Calculated properties

[r2SCAN] HfGe2SiO8 (Pm), neutral vacancy on the germanium sublattice (V(Ge)) (site 1 of 2), 48-atom simulation cell: mean outward displacement of first-shell atoms from the defect site = 0.158 Å, largest displacement magnitude among host-lattice atoms = 0.273 Å
[PBEsol] Al5Ni, (110)-oriented film, around 8 angstroms thick, outermost aluminum swapped out for titanium: avg. NN distance r_NN = 2.539 Å, height difference Δz between the highest and lowest atoms = 6.021 Å, substituent–host NN distance in the slab = 2.499 Å
[LDA] CoZrSi3 (Cmmm), (100) slab, 5.7 Å thick film: WF = 4.9 eV
[HSE06] Ga3Cu4ScO8 (P2/m), silicon substitutional on gallium (Si(Ga)) (site 3 of 3), 1/6 substitution: theoretical widest band gap in the vicinity of the Fermi level = 1.909 eV, theoretical gap between the highest occupied and lowest unoccupied levels = 0.000 eV
[HSE06] La2NSeF (C2/m): length of lattice vector a = 13.65 Å, b-axis length = 4.069 Å, unit-cell edge length c = 9.902 Å, crystal density = 5.845 g/cm3, avg. NN distance r_NN = 2.534 Å, β (conventional cell) = 126.3 deg
[r²SCAN+rVV10] Cu4FeLa4BaO13 (P4/m), neutral vacancy on the lanthanum sublattice (V(La)), 46-atom cell, μ_i = μ_i(pure element) (remark: doubtful: it includes the strain energy of another functional's geometry): defect formation energy = 10.3 eV
[PET-OMAD-S (machine-learned potential)] Mg2C (Fm-3m), (110) surface, 3.8 Å film: surface formation energy = 1.2 J m-2
[HSE06] Ba2SiTe4 (P21/m), strontium substitutional on barium (Sr(Ba)) (site 2 of 2), 1/8 substitution: theoretical widest band gap in the vicinity of the Fermi level = 1.812 eV, theoretical gap between the highest occupied and lowest unoccupied levels = 1.812 eV